According to DFT-PBEsol, In<sub>2</sub>PSb [P-3m1, #164] (remark: without LO-TO splitting) has a top zone-centre optical mode of 223 cm-1.
At the DFT-PBEsol level, SrCaSi [F-43m, #216] shows a B<sub>0</sub> of 35 GPa.
At the DFT-HSE06 level, a neutral missing strontium atom (next to 6 Cu, 1 Ga and 6 Sr) in Sr<sub>4</sub>Cu<sub>3</sub>Ga [Pmm2, #25] (vs. pure elements, 32 atoms/cell) (remark: doubtful: it includes the strain energy of another functional's geometry) shows an E<sub>f</sub> of 1.45 eV.
According to DFT (LDA), the (11-20) Ti<sub>4</sub>NiGaN<sub>2</sub> surface [P-6m2, #187] (5.9 Å slab) has a N(E) within ~0.2 eV of E<sub>F</sub> of 0.688 states/eV per atom.
At the DFT-PBEsol level, Nb<sub>5</sub>VNi<sub>2</sub> [P-4m2, #115] shows a N(E) within ~0.4 eV of E<sub>F</sub> of 1.193 states/eV per atom, a VRH shear modulus G of 84.77 GPa, a Hill Young's modulus E<sub>H</sub> of 222.6 GPa, a highest Γ-point phonon frequency of the simulation cell of 286.1 cm-1, a mixing enthalpy with respect to Pm-3n V<sub>3</sub>Ni and Pm-3n Nb<sub>3</sub>Ni of 27.79 meV per atom and a ν<sub>H</sub> of 0.313.
At the DD-PBE0 level, a neutral At interstitial in AlSeAt [C2/m] (36-atom cell) shows a total magnetization of the cell of 1 μB and a maximum site-projected spin moment of 0.365 μB.
At the DFT-r2SCAN level, Cu substituting for Ag in LaPd4Ag2 [I4/mmm] (1 in 8) shows a N(E) within ~0.4 eV of E<sub>F</sub> of 0.371 states/eV per atom.
According to SCAN, fluorite-type nickel disilicide has a N(E) within ~0.4 eV of E<sub>F</sub> of 0.267 states/eV per atom.
According to rigid-ion Morse (force field), BaSrCa<sub>4</sub>O<sub>6</sub> [C2/m, #12] has a volume of 15.1 Å3/atom.
According to DFT-HSE06, substitutional tin on the aluminum site (site 1 of 2) in InAl<sub>3</sub>P<sub>4</sub> [P-4m2, #115] (1 of 12 replaced) (remark: doubtful: the cell isn't fully relaxed) has a calculated largest gap near E<sub>F</sub> of 1.841 eV and a calculated highest occupied to lowest unoccupied eigenvalue gap of 0.000 eV.
At the DFT-r2SCAN level, a neutral missing copper atom in Cu<sub>2</sub>In<sub>3</sub> [P-3m1, #164] (30-atom cell, In-rich growth conditions) shows an E<sub>f</sub> of -0.24 eV.
At the optPBE-vdW level, a neutral sodium-on-thallium antisite in NaTlS<sub>3</sub> [Cm, #8] (vs. pure elements, 30 atoms/cell) (remark: doubtful: it includes the strain energy of another functional's geometry) shows an E<sub>f</sub> of -1.24 eV.
At the r²SCAN+SOC level, the (010) LaY<sub>5</sub>Bi<sub>6</sub> surface [C2/m, #12] (20.0 Å slab) (remark: doubtful: it includes the strain energy of another functional's geometry) shows a surface formation energy of 1.03 J m⁻².
According to DFT-PBEsol, substitutional mercury on the silver site in Ag<sub>2</sub>SnSSe<sub>2</sub> [Cm, #8] (1 of 12 replaced) (remark: doubtful) has a substitutional energy of 0.16 eV.
According to r²SCAN+D4, Ga<sub>3</sub>PAs<sub>2</sub> [Pm, #6] has a volume of 21.6 Å3/atom.
At the DFT-HSE06 level, substitutional lithium on the zinc site (next to 1 Ge and 4 Zn) in Sr<sub>2</sub>Zn<sub>5</sub>Ge<sub>3</sub> [Cmm2, #35] (1 of 15 replaced) shows a substitutional energy of 0.24 eV.